Computed values

With harmonic transition-state theory on rev-vdW-DF2, we obtain for the reaction RuCl2(CO)3* + O* → RuCl2(CO)2* + CO2* on Ru(0001) (remark: this method missed its lab check on barriers; the saddle is only one stage's, and another may be higher; DFT didn't follow the whole path; further bonds break past the saddle) a log₁₀(k$_1$/s⁻¹), forward step, per site with θ = 1 for each adsorbed reactant, T = 200 °C of -5.6, a log₁₀(k$_1$/s⁻¹), forward step, per site with θ = 1 for each adsorbed reactant, T = 300 °C of -2.5, a log₁₀(k$_1$/s⁻¹), forward step, per site with θ = 1 for each adsorbed reactant, T = 400 °C of -0.3 and a log10 k$_b$ (s⁻¹ per site, unit coverages) at 300 °C of 5.2.